Computed values

Compound; System; Functional; Remark; Result
InGaZnO4 in a low-density amorphous state at 5.24 g/cm³; Ga atom (bonded to 4 O at 1.82 to 1.88 Å), defect-free, melt-quenched sample 8; HSE06 on r2SCAN geometries; "such values missed their lab check; a learned potential made the glass; the sign means little, as η is near 1"; quadrupole coupling C_Q of ⁷¹Ga -8.5 MHz
gallium zinc oxide (amorphous, 5 Ga per 1 Zn); Ga atom (bonded to 4 O at 1.85 to 1.88 Å), defect-free, melt-quenched sample 2; HSE06 on r2SCAN geometries; "such values missed their lab check; a learned potential made the glass"; quadrupole coupling C_Q of ⁷¹Ga 15.0 MHz
amorphous Ga2O3; "Ga atom (bonded to 4 O; 2.65 Å from the defect) at interstitial H (charge +1; as a hydroxyl; nearest metals Ga at 2.4 Å, Ga at 2.5 Å, Ga at 2.6 Å, Ga at 2.6 Å and Ga at 2.7 Å)"; LAK on r2SCAN geometries; "such values missed their lab check; a learned potential made the glass"; quadrupole coupling C_Q of ⁷¹Ga 38.0 MHz
amorphous multicomponent oxide with In, Ga and Zn cations in a mole ratio of 1:2:1; "Ga atom (bonded to 4 O; 3.64 Å from the defect) at an O vacancy holding two H (charge 0; as two H on metals; the missing O was bonded to 1 Ga and 3 Zn; nearest metals Zn at 1.7 Å, Zn at 1.9 Å, Zn at 1.9 Å, Ga at 2.4 Å and In at 3.5 Å)"; LAK on r2SCAN geometries; "such values missed their lab check; a learned potential made the glass; includes a lasting rearrangement of the glass"; quadrupole coupling C_Q of ⁷¹Ga 11.4 MHz
amorphous multicomponent oxide with In, Ga and Zn cations in a mole ratio of 3:1:1; Ga atom (bonded to 4 O at 1.83 to 1.90 Å), defect-free, melt-quenched sample 4; HSE06 on r2SCAN geometries; "such values missed their lab check; a learned potential made the glass; the sign means little, as η is near 1"; quadrupole coupling C_Q of ⁷¹Ga -13.5 MHz
amorphous multicomponent oxide with In, Ga and Zn cations in a mole ratio of 1:3:2; "Ga atom (bonded to 4 O; 3.51 Å from the defect) at interstitial H (charge -1; as a hydroxyl; nearest metals Ga at 2.4 Å, Zn at 2.6 Å, In at 2.9 Å, Zn at 3.0 Å and Zn at 3.0 Å)"; LAK on r2SCAN geometries; "such values missed their lab check; a learned potential made the glass; metals trap two of the electrons, and in HSE06 such forms are almost never as stable as charge +1; includes a lasting rearrangement of the glass"; quadrupole coupling C_Q of ⁷¹Ga 9.8 MHz
indium gallium oxide (amorphous, 1 In per 1 Ga); "Ga atom (bonded to 4 O; 3.45 Å from the defect) at an O vacancy (charge 0; the missing O was bonded to 3 In and 1 Ga; nearest metals Ga at 1.8 Å, In at 1.8 Å, In at 2.2 Å, In at 2.5 Å and Ga at 3.3 Å)"; HSE06 on r2SCAN geometries; "such values missed their lab check; a learned potential made the glass"; quadrupole coupling C_Q of ⁷¹Ga 9.8 MHz
amorphous multicomponent oxide with In, Ga and Zn cations in a mole ratio of 2:3:1; "Ga atom (bonded to 4 O; 3.87 Å from the defect) at interstitial H (charge -1; as H on metal; nearest metals In at 1.8 Å, Ga at 1.8 Å, Zn at 2.8 Å, Ga at 3.0 Å and In at 3.1 Å)"; r²SCAN; "such values missed their lab check; a learned potential made the glass; usually not the lowest form at this charge"; "quadrupole coupling C_Q of ⁷¹Ga 6.2 MHz; field-gradient asymmetry η 0.35"
amorphous multicomponent oxide with In, Ga and Zn cations in a mole ratio of 1:4:1; "Ga atom (bonded to 4 O; 2.54 Å from the defect) at interstitial H (charge +1; as a hydroxyl; nearest metals Ga at 2.3 Å, Zn at 2.5 Å, Ga at 2.5 Å, Ga at 2.5 Å and Zn at 2.8 Å)"; r²SCAN; "such values missed their lab check; a learned potential made the glass"; "quadrupole coupling C_Q of ⁷¹Ga 16.1 MHz; field-gradient asymmetry η 0.42"
amorphous multicomponent oxide with In, Ga and Zn cations in a mole ratio of 3:2:1; Ga atom (bonded to 5 O at 1.85 to 1.98 Å), defect-free, melt-quenched sample 1; r2SCAN with semicore states; "such values missed their lab check; a learned potential made the glass"; quadrupole coupling C_Q of ⁷¹Ga -11.2 MHz
indium gallium oxide (amorphous, 1 In per 5 Ga); "Ga atom (bonded to 4 O and 1 H; to 4 O without the defect; 1.99 Å from the defect) at an O vacancy holding two H (charge 0; as two H on metals; the missing O was bonded to 3 Ga; nearest metals Ga at 2.0 Å, Ga at 2.0 Å, Ga at 2.5 Å, Ga at 3.2 Å and Ga at 3.6 Å)"; LAK on r2SCAN geometries; "such values missed their lab check; a learned potential made the glass"; quadrupole coupling C_Q of ⁷¹Ga 15.3 MHz
amorphous multicomponent oxide with In, Ga and Zn cations in a mole ratio of 2:2:1; Ga atom (bonded to 5 O at 1.85 to 2.03 Å), defect-free, melt-quenched sample 7; r²SCAN; "such values missed their lab check; a learned potential made the glass"; "quadrupole coupling C_Q of ⁷¹Ga 14.6 MHz; field-gradient asymmetry η 0.45"